Calculated properties

RPBE run on diffusion of the pair of substitutional Ru and a vacancy on Al sites along the Σ5 (310)[001] symmetric tilt grain boundary in CsCl-type RhAl (remark: not checked against measurements; a path might leave an antisite behind; not relaxed in its magnetic state; a lower path may exist) finished: minimum migration barrier over directions, relative to the bulk value = -2.28 eV, migration barrier in the easiest direction minus the bulk's, plus the segregation energy = -3.57 eV
r2SCAN run on diffusion of the pair of substitutional Al and a vacancy on Ta sites along the (0001) twin boundary in WC-type TaN (remark: not checked against measurements; not relaxed in its magnetic state) finished: minimum migration barrier over directions, relative to the bulk value = 0.07 eV, migration barrier in the easiest direction minus the bulk's, plus the segregation energy = -1.25 eV
RPBE run on diffusion of the Si self-interstitial along the Σ5 (310)[001] symmetric tilt grain boundary in fluorite CoSi2 (remark: not checked against measurements; the defect's lowest form includes an antisite, and might come apart; a path might leave an antisite behind; may depend on the cell's width) finished: minimum migration barrier over directions, relative to the bulk value = -1.40 eV, migration barrier in the easiest direction minus the bulk's, plus the segregation energy = -2.45 eV